Ba2FeSbO6 [Fm-3m] by r2SCAN+U (remark: without LO-TO splitting) → ω_max(Γ) 708 cm⁻¹
Sc(H2PO4)3 [R3c] by DFT (r2SCAN) → elastic constant C11 71.5 GPa, elastic constant C12 32.1 GPa, elastic constant C13 42.0 GPa, elastic constant C33 96.2 GPa, elastic constant C44 38.6 GPa, elastic constant C14 -2.9 GPa
La2H4S [R-3m], at 300 K by DFT (r2SCAN) → intragrain lattice thermal conductivity along a for a grain size of 100 nm 12 W m-1 K-1, intragrain lattice thermal conductivity along b for a grain size of 100 nm 12 W m-1 K-1, lattice thermal conductivity along the c axis within a single 100 nm grain 5.4 W m-1 K-1
SrZn2N2 [P-3m1], hole carriers by HSE06 + spin-orbit coupling → 600 K Seebeck coefficient when doped to 1e+18 carriers per cubic centimeter 652 μV/K, 600 K Seebeck coefficient when doped to 1e+19 carriers per cubic centimeter 454 μV/K, 600 K Seebeck coefficient when doped to 1e+20 carriers per cubic centimeter 264 μV/K, 600 K Seebeck coefficient when doped to 1e+21 carriers per cubic centimeter 113 μV/K
BaSrZn2O2Te2 [P3m1], negative charge carriers (e⁻) by HSE06 + spin-orbit coupling → maximum PF/τ at 300 K with a Seebeck coefficient of at least 100 μV/K in magnitude 1.9 ×10¹⁰ W/(m K² s), maximum PF/τ at 600 K with a Seebeck coefficient of at least 100 μV/K in magnitude 48 ×10¹⁰ W/(m K² s)
Sr3Ge2B6O16 [P-1] by DFT (r2SCAN) → static relative permittivity 8.4
BaSrSi4 [Pnma], at 300 K by DFT (r2SCAN) → intragrain lattice thermal conductivity along a for a grain size of 100 nm 0.74 W m-1 K-1, intragrain lattice thermal conductivity along b for a grain size of 100 nm 0.95 W m-1 K-1, lattice thermal conductivity along the c axis within a single 100 nm grain 0.71 W m-1 K-1
LiP5 [Pna2_1] by r2SCAN + spin-orbit coupling → intrinsic a-axis conductivity per unit relaxation time (σ_a/τ) at T = 900 K 0.00083 ×10¹⁸ per Ω m s, σ_bb/τ at zero doping and T = 900 K 0.0012 ×10¹⁸ per Ω m s, ratio of c-axis electrical conductivity to relaxation time at 900 K without doping 0.0017 ×10¹⁸ per Ω m s
Cd4ZnO5 [R3m] by DFT (r2SCAN) (remark: without LO-TO splitting) → ω_max(Γ) 550 cm⁻¹
LiSrBO3 [P2_1/c], absolute temperature 300 K by DFT (r2SCAN) → phonon frequency below which 50% of the heat is carried for a grain size of 100 nm 67 cm⁻¹, phonon frequency below which 90% of the heat is carried for a grain size of 100 nm 139 cm⁻¹
Ti2Ag [I4/mmm] by DFT (r2SCAN) → maximum phonon energy 37 meV
SrAu2S2 [I4_1/amd], absolute temperature 300 K by r2SCAN+rVV10 → force from third-order IFCs as % of that from second-order IFCs at classical thermal displacements 24, percent 4-phonon contribution to τ⁻¹ of heat-carrying phonons 25, coherence contribution to lattice thermal conductivity in percent 8
ZnMnSnO4 [P4122] by r2SCAN+U and HSE06 → largest squared electromechanical coupling factor for thickness-shear vibration 0.0 %, thin-film piezo coefficient e31f (max.) 0.10 C m⁻², energy-harvesting figure of merit FOM_max 0.1 GPa
wurtzite BAs [P63mc], at 600 K by DFT (r2SCAN) → median mean free path of heat carriers 310 nm, median group velocity of heat-carrying phonons 3.4 km s⁻¹, median phonon lifetime (heat-carrying modes) 80 ps
MgHgSn2As4 [I-4] by HSE06 + spin-orbit coupling → n_i at 300 K 5.3e+14 cm⁻³, n_i at 600 K 9.9e+16 cm⁻³, n_i at 900 K 7.9e+17 cm⁻³
t-ZrO2 by DFT (r2SCAN) → maximum phonon wavenumber 745 cm⁻¹, zone-center wavenumber ν_LO of the highest longitudinal mode 745 cm⁻¹, centroid of the phonon DOS 367 cm⁻¹, first-moment Debye temperature 704 K, width of the largest phonon bandgap 0 cm⁻¹, zero-point energy correction 68.2 meV per atom [lab value: ZrO2 (fluorite, Fm-3m): zone-centre LO phonon 680 cm⁻¹]
CsAs4F13 [I-4], negative charge carriers (e⁻) by HSE06 + spin-orbit coupling → 900 K Seebeck coefficient when doped to 1e+18 carriers per cubic centimeter -730 μV/K, 900 K Seebeck coefficient when doped to 1e+19 carriers per cubic centimeter -532 μV/K, 900 K Seebeck coefficient when doped to 1e+20 carriers per cubic centimeter -333 μV/K, 900 K Seebeck coefficient when doped to 1e+21 carriers per cubic centimeter -130 μV/K
Ca2VO3(AsO4) [Cm] by DFT (r2SCAN) → effective e_33 along the optimum direction 0.26 C m⁻², max. longitudinal piezo coefficient d 1.8 pC/N, max. shear d coefficient 3.2 pC/N, hydrostatic charge coefficient d_h (absolute value) 0.8 pC/N, maximum longitudinal piezoelectric voltage coefficient g_33* 24.2 mV m/N, max. thickness-mode k² 0.5 %
CsAuSe3 [C2/c], absolute temperature 300 K by r2SCAN+rVV10 → force from third-order IFCs as % of that from second-order IFCs at classical thermal displacements 24, percent 4-phonon contribution to τ⁻¹ of heat-carrying phonons 19, coherence contribution to lattice thermal conductivity in percent 19
Ru4Al3B2 [P4/mmm] by r2SCAN + spin-orbit coupling (remark: The undoped crystal's own electrons and holes change the coefficient by 10 μV/K or more up to 10²¹ per cm³ at 300 K, up to 10²¹ at 600 K and up to 10²¹ at 900 K, and the second set's often at heavier doping and lower temperature too. Those values hang on the overlap, and on giving electrons and holes the same relaxation time. r2SCAN can close a real gap. HSE06 gives these bands no gap) → intrinsic thermopower at 300 K with a scattering rate proportional to the density of states -3 μV/K, intrinsic thermopower at 600 K with a scattering rate proportional to the density of states -9 μV/K, intrinsic thermopower at 900 K with a scattering rate proportional to the density of states -18 μV/K
ferroelectric LiNbO3 [R3c], absolute temperature 300 K by DFT (r2SCAN) → median mean free path of heat carriers 14 nm, median group velocity of heat-carrying phonons 3.7 km s⁻¹, median phonon lifetime (heat-carrying modes) 3.4 ps
Zn2OSe [I-42d] by DFT (r2SCAN) (remark: signs depend on the cell's orientation) → piezo coefficient d14 -6.0 pC/N, piezo coefficient d36 -6.3 pC/N
In3AsSe3 [Pmn21] by r2SCAN+rVV10 → computed electronic band gap 0.52 eV
GeIrTe [P2_1/c], absolute temperature 300 K by DFT (r2SCAN) → phonon frequency below which 50% of the heat is carried 62 cm⁻¹, phonon frequency below which 90% of the heat is carried 127 cm⁻¹